According to SOGGA, the (001) surface plane of Ir2PtGe4 (#12) (5.6 Å thick film) has a density of states within about 0.2 eV of the Fermi energy of 0.629 states/eV per atom. According to r2SCAN meta-GGA, Li substituting for Zn in ZnSiN2 (I-42d) (1 in 8) has a ΔE_sub of 1.07 eV. At the r2SCAN meta-GGA level, a Ge dopant on a Bi site in YBiO3 (#15) (1 of 8 replaced) shows a ΔE_sub of 0.46 eV. At the BEEF-vdW level, a Pt dopant on a Ni site (6-fold site) in Sr2CaNi7B2 (#12) (1 of 21 replaced) (remark: doubtful: it includes the strain energy of another functional's geometry) shows a ΔE_sub of -1.61 eV. According to r2SCAN+D3(BJ)-ATM, the (001) surface plane of CuBiO3 (#14) (8.4 Å thick film) has an ionization energy of 5.62 eV. At the DFT (PBEsol) level, a neutral Ag interstitial in Ag6Sn5 (#15) (44-atom host supercell, Sn-rich regime) shows a defect formation enthalpy ΔHf of 0.00 eV. According to r2SCAN meta-GGA, a freestanding sheet of AsP (#156) (2-layer-thick film) (remark: doubtful) has an ionization energy of 5.94 eV. At the PET-OMat-S (machine-learned potential) level, a neutral H interstitial in Sc2MnPt9 (#123) (24-atom host supercell, chemical potentials taken from the elemental phases) shows a defect formation enthalpy ΔHf of 0.35 eV. At the r2SCAN+D3(BJ) level, an I dopant on a Te site (site 3 of 4) in HfSnTe4 (#156) (1 of 16 replaced) shows an a-axis lattice constant of 4.048 angstrom, a cell length c of 13.62 angstrom, a doped-site bond distance d_avg, averaged over the 3 nearest neighbours of 3.012 angstrom and a relative change in mean atomic volume of 0.097 %. According to GW (G0W0 from PBE), La2SnO5 (#55) has a calculated band gap Eg of 3.64 eV. At the r2SCAN meta-GGA level, the (11-20) surface plane of lutetium oxyselenide (Lu2O2Se) (#194) (7.4 Å thick film) shows a surface formation energy of 1.14 J m-2. At the evGW0@r2SCAN level, Mg2GeO4 (Fd-3m) shows a calculated largest gap near EF of 6.426 eV and a calculated E_gap (HOMO-LUMO) of 6.426 eV. Experiment gives Mg2GeO4 (spinel, Fd-3m) an optical gap of 5.1 eV (film, spectroscopic ellipsometry). According to r2SCAN+D3(BJ), a sheet of PbCdBr2I2 (C2/m) (2 layers) has a mean nearest-neighbor separation of 2.923 angstrom, a geometric thickness (center to center of the outermost atoms) of 10.26 angstrom and a mean layer spacing of 6.651 angstrom. At the HSEsol+SOC level, the (10-10) surface plane of LaAg2Zn (#166) (7.9 Å thick film) (remark: doubtful: it includes the strain energy of another functional's geometry) shows a surface formation energy of 0.94 J m-2. According to r2SCAN+SOC, the (11-20) surface plane of YCuP (#187) (7.8 Å thick film) has a density of states within about 0.2 eV of the Fermi energy of 0.675 states/eV per atom. According to DFT (PBEsol), a P dopant on a Se site in ZrGaSe (#129) (1 of 8 replaced) has a ΔE_sub of 0.62 eV. According to HSE06 hybrid DFT, the (100) surface plane of RhAg8 (#139) (8.5 Å thick film) (remark: doubtful: it includes the strain energy of another functional's geometry) has a surface formation energy of 0.94 J m-2. At the AM05 level, Sc5SiSe2S2 (C2/m) shows a calculated band gap Eg of 0.00 eV. At the r2SCAN meta-GGA level, a neutral O interstitial in ZrMoAl6 (#123) (32-atom host supercell, chemical potentials taken from the elemental phases) shows a defect formation enthalpy ΔHf of -1.76 eV. At the r2SCAN meta-GGA level, the (100) surface plane of EuGa4 (#139) (6.5 Å thick film) shows a magnetic moment per atom of 1.41 μ_B/atom. According to rev-vdW-DF2, a neutral Al-on-Mo antisite in W3Mo3Al2 (R32) (32-atom cell, from the pure elements) (remark: doubtful: it includes the strain energy of another functional's geometry) has a defect formation enthalpy ΔHf of 1.04 eV. According to r2SCAN meta-GGA, UPb2 (Cmmm) has a magnetic moment per atom of 0.98 μ_B/atom. At the optB86b-vdW level, bismuth platinate (Bi2Pt2O7) (#227) shows a calculated largest gap near EF of 0.717 eV and a calculated E_gap (HOMO-LUMO) of 0.717 eV. According to DFT (PBEsol), CsAcTe2 (#166) has a lowest zone-center optical phonon frequency (negative if imaginary) of 48.07 cm-1. According to r2SCAN meta-GGA, InAl4Te7 (Pmn21) has an a-axis lattice constant of 17.34 angstrom, a unit-cell edge length b of 7.074 angstrom and a cell length c of 6.927 angstrom. At the rev-vdW-DF2 level, HfVBr6 (#162) shows a maximum local spin moment of 2.463 μB. At the SG4 level, a Ga dopant on a B site in NbPtB (#63) (1 of 10 replaced) shows a density of states within about 0.4 eV of the Fermi energy of 0.424 states/eV per atom. At the PET-OMat-S (machine-learned potential) level, Cs3KHf4Te8 (R3m) shows an enthalpy of formation of -0.86 eV atom⁻¹. At the HSE06 hybrid DFT level, the (11-20) surface plane of cesium strontium bromide (CsSrBr3) (#148) (8.1 Å thick film) shows a surface formation energy of 0.15 J m-2. At the DFT-LDA level, Nb substituting for Hf (site 2 of 3) in Hf3S4Te2 (P3m1) (1 in 12) shows a density of states within about 0.4 eV of the Fermi energy of 0.312 states/eV per atom. According to PET-OMat-S (machine-learned potential), Al8SiCN4S2 (#38) has a polycrystalline shear wave velocity of 4.984 km s⁻¹ and a ΘD (elastic) of 683.6 K. At the optB86b-vdW level, L12 TaIr3 shows a density of states within about 0.4 eV of the Fermi energy of 0.414 states/eV per atom.